Calculated properties

PBEsol+U+V run on MgMn₂Cl₆ (C2/m, monoclinic), element: Mn finished: mean Hubbard parameter U from linear-response calculations = 5.01 eV, mean linear-response V (metal–ligand) = 0.03 eV, d-state share of the valence band edge calculated with PBEsol+U+V = 20 %
PBEsol+U+V run on Rb₃CrO(CO₃)₂ (Cmmm, orthorhombic), element: Cr finished: mean Hubbard parameter U from linear-response calculations = 6.58 eV, mean linear-response V (metal–ligand) = 1.13 eV, d-state share of the valence band edge calculated with PBEsol+U+V = 13 %
PBEsol+U+V run on rocksalt manganese monoxide (Fm3̄m, cubic), element: Mn finished: mean Hubbard parameter U from linear-response calculations = 5.86 eV, mean linear-response V (metal–ligand) = 0.59 eV, d-state share of the valence band edge calculated with PBEsol+U+V = 28 %
PBEsol+U+V run on spinel Mn ferrite, element: Mn finished: mean Hubbard parameter U from linear-response calculations = 7.29 eV, mean linear-response V (metal–ligand) = 1.20 eV, d-state share of the valence band edge calculated with PBEsol+U+V = 17 %
PBEsol+U+V run on Ag₂Mn₃O₈ (C2, monoclinic), element: Mn finished: mean Hubbard parameter U from linear-response calculations = 7.67 eV, mean linear-response V (metal–ligand) = 1.21 eV, d-state share of the valence band edge calculated with PBEsol+U+V = 10 %
PBEsol+U+V run on MnFeF₆ (C2/c, monoclinic), element: Mn finished: mean Hubbard parameter U from linear-response calculations = 6.67 eV, mean linear-response V (metal–ligand) = 1.45 eV, d-state share of the valence band edge calculated with PBEsol+U+V = 33 %
PBEsol+U+V run on Mn₄NCl₅ (C2/m, monoclinic), element: Mn finished: mean Hubbard parameter U from linear-response calculations = 5.63 eV, mean linear-response V (metal–ligand) = 0.18 eV, d-state share of the valence band edge calculated with PBEsol+U+V = 23 %
PBEsol+U+V run on KNaIrO4 (C2/c), element: Ir finished: mean Hubbard parameter U from linear-response calculations = 4.54 eV, mean linear-response V (metal–ligand) = 1.05 eV, d-state share of the valence band edge calculated with PBEsol+U+V = 22 %